{"formula": "tetragonal ordered In0.5Ga0.5N", "sg": "I-42d, no. 122", "xc": "HSE06 with spin-orbit coupling where it matters, at 300 K", "electron density-of-states effective mass (HSE06) [m_e]": 0.13}
{"formula": "orthorhombic Ga2GeO5", "sg": "Pnnm, no. 58", "xc": "HSE06 with spin-orbit coupling where it matters, at 300 K", "electron density-of-states effective mass (HSE06) [m_e]": 0.32}
{"formula": "monoclinic CdTeI", "sg": "C2/m, no. 12", "xc": "HSE06 with spin-orbit coupling where it matters, at 300 K", "electron density-of-states effective mass (HSE06) [m_e]": 0.48}
{"formula": "B1 magnesium selenide", "xc": "HSE06 with spin-orbit coupling where it matters, at 300 K", "electron density-of-states effective mass (HSE06) [m_e]": 0.62}
{"formula": "spinel ZnIn2O4", "sg": "Fd-3m", "xc": "HSE06 with spin-orbit coupling where it matters, at 300 K", "electron density-of-states effective mass (HSE06) [m_e]": 0.24}
{"formula": "Ba2CaP2", "sg": "P21/c", "xc": "HSE06 with spin-orbit coupling where it matters, at 300 K", "electron density-of-states effective mass (HSE06) [m_e]": 1.96}
{"formula": "olivine magnesium orthosilicate", "xc": "HSE06 with spin-orbit coupling where it matters, at 300 K", "electron density-of-states effective mass (HSE06) [m_e]": 0.42}